Calculated properties

| formula | system | method | remark | result |
|---|---|---|---|---|
| V_O near the a-HfO₂/1L-MoS₂ interface | 3-coordinated site (all Hf) in amorphous HfO₂, 1.6 Å away from interface 2 | HSE06+D3(BJ) | one site in one model; the defect moves or rebonds away from this site | M_tot (spin) for charge state +2 0.00 Bohr magnetons; shortest distance between Hf atoms on opposite sides of the vacancy, charge state +2 3.11 Å |
| Si-site Zn near the a-SiO₂/a-InGaZnO₄ interface | 4-coordinated site (all O) in amorphous SiO₂, 0.8 Å away from interface 2 | hybrid DFT (HSE06) | one site in one model | M_tot (spin) for charge state 0 0.00 Bohr magnetons; d_min of the Zn atom (bond to O, q = 0) 1.903 Å; partial charge of the zinc atom from intrinsic atomic orbitals, charge state 0 1.55 e |
| O interstitial close to the Ge(001)/HfO₂ interface | 0.5 Å into the Ge from interface 1, the upper (001) face of Ge against HfO2, bonded to 2 Ge at charge +2, bonded to 1 Ge + 1 Hf at charge -2 | hybrid DFT (HSE06) | one site in one model | M_tot (spin) for charge state +2 0.00 Bohr magnetons; d_min of the O atom (bond to Ge, q = +2) 1.746 Å; partial charge of the oxygen atom from intrinsic atomic orbitals, charge state +2 -0.83 e |
| hydrogen interstitial near the heterointerface of an amorphous La₂O₃ film on amorphous SiO₂ | at a depth of 1.6 Å in amorphous La₂O₃ from interface 1, bonded to 1 La + 1 O for q = +1 and to 3 La for q = -1 | hybrid DFT (HSE06) | one site in one model; the H stays a proton, with its electrons on the stack's own atoms | M_tot (spin) for charge state 0 1 Bohr magnetons; d_min of the H atom (bond to O, q = 0) 1.012 Å; partial charge of the hydrogen atom from intrinsic atomic orbitals, charge state 0 0.26 e; Hirshfeld spin population of the most spin-polarized atom, La, charge state 0 0.22 Bohr magnetons |
| N on O's site near the interface of amorphous HfO2 on amorphous In3GaZn2O8 | 6.4 Å into the amorphous In3GaZn2O8 from interface 1, at a site bonded to 1 Ga + 2 In + 1 Zn | hybrid DFT (HSE06) | one site in one model | M_tot (spin) for charge state +2 1 Bohr magnetons; d_min of the N atom (bond to O, q = +2) 1.329 Å; partial charge of the nitrogen atom from intrinsic atomic orbitals, charge state +2 -0.30 e; Hirshfeld spin population of the most spin-polarized atom, N, charge state +2 0.60 Bohr magnetons |
| substitutional C on the Si site near the Al₂O₃/4H-SiC(0001) interface | Si-face 4H-SiC (0001) with Al₂O₃, interface 1, site 1.0 Å inside the 4H-SiC bonded to 3 C atoms and 1 O atoms | hybrid DFT (HSE06) | one site in one model | M_tot (spin) for charge state +1 1 Bohr magnetons; d_min of the C atom (bond to O, q = +1) 1.286 Å; partial charge of the carbon atom from intrinsic atomic orbitals, charge state +1 0.40 e; Hirshfeld spin population of the most spin-polarized atom, C, charge state +1 0.56 Bohr magnetons |
| near-interface O vacancy complexed with 2 H atoms at Si₄O₅N₂/Si(001) | a-Si₄O₅N₂ side of interface 1, d = 1.5 Å | hybrid DFT (HSE06) | one site in one model | M_tot (spin) for charge state 0 0.00 Bohr magnetons |
| a Si vacancy near the interface of nitrided SiO2 on the polar faces of 4H-SiC | 0.6 Å into the 4H-SiC from interface 1, the Si face, (0001), of 4H-SiC against nitrided SiO2, at a site bonded to 3 C + 1 N | hybrid DFT (HSE06) | one site in one model | M_tot (spin) for charge state -3 1 Bohr magnetons; shortest distance between C atoms on opposite sides of the vacancy, charge state -3 3.30 Å; Hirshfeld spin population of the most spin-polarized atom, C, charge state -3 0.55 Bohr magnetons |
| one C atom on free-standing monolayer h-BN with a four-atom hole (one B and its three neighbours) | where it lands | rev-vdW-DF2 on r2SCAN+rVV10 geometries | bonds of the sheet break open | net magnetic moment 2 Bohr magnetons |
| O interstitial close to the Si(001)/HfO₂ interface | 0.9 Å into the amorphous HfO2 from interface 2, the lower (001) face of Si against HfO2, bonded to 1 Hf + 1 Si at charge 0, bonded to 1 Hf + 1 Si at charge -2 | hybrid DFT (HSE06) | one site in one model; the defect moves or rebonds away from this site | M_tot (spin) for charge state 0 0.00 Bohr magnetons; d_min of the O atom (bond to Si, q = 0) 1.591 Å; partial charge of the oxygen atom from intrinsic atomic orbitals, charge state 0 -0.85 e |
| one S atom on free-standing graphene with a single C vacancy whose 3 rim atoms are replaced by N | permeation TS | rev-vdW-DF2 on r2SCAN+rVV10 geometries | bonds of the sheet break open | net magnetic moment 0.82 Bohr magnetons |
| H interstitial close to the Si(001)/SiO₂ interface | depth of 0.4 Å in amorphous SiO₂ from interface 1, 1 O neighbor(s) in charge state +1, 1 Si neighbor(s) in charge state -1 | hybrid DFT (HSE06) | one site in one model | M_tot (spin) for charge state +1 0.00 Bohr magnetons; d_min of the H atom (bond to O, q = +1) 0.968 Å; partial charge of the hydrogen atom from intrinsic atomic orbitals, charge state +1 0.46 e |
| single oxygen vacancy near the interface between (100)-oriented orthorhombic HfO₂ and the amorphous SiO₂ beneath it | 1.8 Å on the HfO₂ (orthorhombic) side of interface 1, site bonded to 3 hafnium atoms | hybrid DFT (HSE06) | one site in one model | M_tot (spin) for charge state 0 0.00 Bohr magnetons; shortest distance between Hf atoms on opposite sides of the vacancy, charge state 0 3.37 Å |
| single Si atom on free-standing graphene, V6 vacancy (one missing hexagon) | at its landing site | r2SCAN+rVV10 | the spin state depends on the k-mesh | net magnetic moment 2 Bohr magnetons; size of the largest atomic magnetic moment antiparallel to the main moment, integrated over its PAW sphere 0.56 Bohr magnetons; magnitude of the largest atomic moment in its PAW sphere 0.57 Bohr magnetons |
| lone HCl molecule on free-standing monolayer 1H-MoS₂ with one Mo and its full shell of six S neighbours removed | fragments chemisorbed after dissociation | rev-vdW-DF2 on r2SCAN+rVV10 geometries | one such state, which may not be the lowest | net magnetic moment 2 Bohr magnetons |
| oxygen-vacancy–hydrogen complex near the interface of a-SiO₂-capped β-Ga₂O₃(2̄01) | 1.0 Å from interface 1 on the β-Ga₂O₃ side | hybrid DFT (HSE06) | one site in one model | M_tot (spin) for charge state 0 1 Bohr magnetons; d_min of the H atom (bond to Ga, q = 0) 1.662 Å; partial charge of the hydrogen atom from intrinsic atomic orbitals, charge state 0 -0.17 e; Hirshfeld spin population of the most spin-polarized atom, Ga, charge state 0 0.52 Bohr magnetons |
| V_Ga near the interface of Al₂O₃ with the As-terminated (001) face of In₀.₅Ga₀.₅As | 5.4 Å from interface 1 toward the In₀.₅Ga₀.₅As bulk, top As-terminated (001) In₀.₅Ga₀.₅As/Al₂O₃ boundary, bonds to 4 As | hybrid DFT (HSE06) | one site in one model | M_tot (spin) for charge state -3 0.00 Bohr magnetons; shortest distance between As atoms on opposite sides of the vacancy, charge state -3 3.44 Å |
| Ga on Hf's site near the interface of amorphous HfO2 on amorphous InGaZn4O7 | 2.1 Å into the amorphous HfO2 from interface 2, at a site bonded to 8 O | hybrid DFT (HSE06) | one site in one model | M_tot (spin) for charge state +2 1 Bohr magnetons; d_min of the Ga atom (bond to O, q = +2) 1.950 Å; partial charge of the gallium atom from intrinsic atomic orbitals, charge state +2 0.98 e; Hirshfeld spin population of the most spin-polarized atom, O, charge state +2 0.47 Bohr magnetons |
| Ge dangling bond (backed by two Si and one Ge) with Sb in place of the Ge near the interface of SiO2 on relaxed Si0.5Ge0.5(001) | within Si₀.₅Ge₀.₅, 0.9 Å from interface no. 1 | hybrid DFT (HSE06) | one site in one model | M_tot (spin) for charge state +1 1 Bohr magnetons; d_min of the Sb atom (bond to Si, q = +1) 2.553 Å; partial charge of the antimony atom from intrinsic atomic orbitals, charge state +1 0.12 e; Hirshfeld spin population of the most spin-polarized atom, Sb, charge state +1 0.69 Bohr magnetons |
| Cu on Ga's site near the interface of amorphous Al2O3 on amorphous InGa3Zn2O8 | 0.4 Å into the amorphous InGa3Zn2O8 from interface 1, at a site bonded to 4 O | hybrid DFT (HSE06) | one site in one model; a broken-symmetry spin state; its depth differs with its charge | M_tot (spin) for charge state +4 2 Bohr magnetons; d_min of the Cu atom (bond to O, q = +4) 1.839 Å; partial charge of the copper atom from intrinsic atomic orbitals, charge state +4 1.31 e; Hirshfeld spin population of the most spin-polarized atom, O, charge state +4 0.98 Bohr magnetons |
| C on O's site with added F near the interface of amorphous Al2O3 on amorphous InGaZnO4 | 1.2 Å into the amorphous InGaZnO4 from interface 1 | hybrid DFT (HSE06) | one site in one model; its depth differs with its charge | M_tot (spin) for charge state 0 1 Bohr magnetons; Hirshfeld spin population of the most spin-polarized atom, C, charge state 0 0.47 Bohr magnetons |
| one Se atom on free-standing monolayer h-BN, four-atom hole around one N (that N and its three neighbours removed) | at its landing site | rev-vdW-DF2 on r2SCAN+rVV10 geometries | bonds of the sheet break open | net magnetic moment 2 Bohr magnetons; size of the largest atomic magnetic moment antiparallel to the main moment, integrated over its PAW sphere 0.19 Bohr magnetons; magnitude of the largest atomic moment in its PAW sphere 0.47 Bohr magnetons |
| an extra La atom in silicon-rich hydrogenated amorphous silicon nitride (SiN:H) with 13% H | charge +1, mean over cells | DFT (r2SCAN) | the glass is a bond-switching model | N↑ − N↓ in the initial state of migration 0.0 Bohr magnetons; NN distance of La (initial state, IS, of the migration path) 2.27 Å; glass strain energy at the initial minimum of the migration path 5.64 eV |
| silicon vacancy near the interface between SiO₂ and Si₀.₇₅Ge₀.₂₅(110) strained to the Si lattice | Si₀.₇₅Ge₀.₂₅ side of interface 1, d = 6.7 Å, NN = 2 Ge + 2 Si | hybrid DFT (HSE06) | one site in one model | M_tot (spin) for charge state -3 1 Bohr magnetons; closest Si···Ge approach across the vacancy at charge state -3 3.04 Å; Hirshfeld spin population of the most spin-polarized atom, Si, charge state -3 0.17 Bohr magnetons |